Q: What does r2SCAN give for Nb₃Ru₅B₂ in P4/mbm, #127?
A: The G-modulus is 159 GPa and the Young's modulus E is 403 GPa.

Q: What does r2SCAN+rVV10 give for KCdAs in P4/nmm, #129?
A: The G-modulus is 18 GPa and the Young's modulus E is 46 GPa.

Task: estimate the HSE06 result for TiGe₂O₆ in P4₂/mnm, #136.
Answer: cell volume per atom 9.6 Å³/atom

Q: What does r2SCAN give for the CsPt₂P₂ (1 1 2̄) surface in C2/m, #12?
A: The surface energy γ is 0.36 J/m^2.

Task: estimate the r2SCAN result for Ge₅Te₆ in C2/m, #12.
Answer: density 5.50 g/cm3, formation energy ΔEcp relative to the most competing phases 59 meV per atom and E_coh per atom 3.00 eV atom⁻¹

Task: estimate the r2SCAN result for ScSbTe₃ in R3m, #160.
Answer: clamped-ion permittivity ε∞ computed with the r2SCAN functional 17.87

Q: What does r2SCAN give for Pt₇Sn in Fm3̄m, #225?
A: The calculated energy gap is 0.00 eV.

Task: estimate the Boltzmann equation in the hybrid HSE06 result for γ-Ba₄Ta₂O₉ in P6₃/m, #176.
Answer: coherence fraction κC/κL at 300 K (HSE06, BTE) 38.40 %, lattice thermal conductivity anisotropy κ_max/κ_min at 300 K (HSE06) 1.39, HSE06 lattice thermal conductivity along the least conductive direction at 300 K 0.76 W m⁻¹ K⁻¹, mode-averaged phonon linewidth normalized by frequency at 300 K with the HSE06 hybrid functional 7.5 % and average lattice thermal conductivity at 300 K from the Boltzmann transport equation (HSE06) 0.96 W m⁻¹ K⁻¹

Q: What does r2SCAN+U give for Sc2TiO5 in Cmc21?
A: The magnetic moment is 0.00 μ_B/atom.

Q: What does G0W0@r2SCAN, with spin-orbit coupling where it matters, at 300 K give for Ga₂GeSe in P4̄m2, #115 (start: r²SCAN, carriers: holes)?
A: The p-type DOS effective mass md* at the G₀W₀ level is 0.29 m_e.

Task: estimate the Boltzmann equation in the hybrid HSE06, with Cd's mass set to 40.1 result for Cd2Ta2O7 in Fd-3m (temperature: 300, mass of: Cd, mass: 40.1).
Answer: direction-averaged lattice thermal conductivity κ_lat at 300 K from the HSE06 phonon BTE with one element's atomic mass altered 2.16 W m⁻¹ K⁻¹, largest principal value of the HSE06 BTE lattice thermal conductivity tensor at 300 K after mass substitution on one element 2.16 W m⁻¹ K⁻¹, HSE06 Boltzmann-transport lattice thermal conductivity κl along the poorest-conducting direction at 300 K after mass substitution on one element 2.16 W m⁻¹ K⁻¹, HSE06 BTE anisotropy factor of κ_lat (max/min over directions) at T = 300 K with the mass of one atomic species changed 1.00, isotopically pure κ_lat at 300 K (orientational average, phonon BTE, HSE06, mass substitution on one element) 2.16 W m⁻¹ K⁻¹ and mean relative phonon linewidth at 300 K (BTE, HSE06, one element's mass changed) 6.64 %

Task: estimate the r2SCAN result for ordered Ge₀.₂₅Si₀.₇₅ in P4̄m2, #115.
Answer: largest eigenvalue of κ_lat (r2SCAN, phonon BTE, T = 300 K) 92.48 W m⁻¹ K⁻¹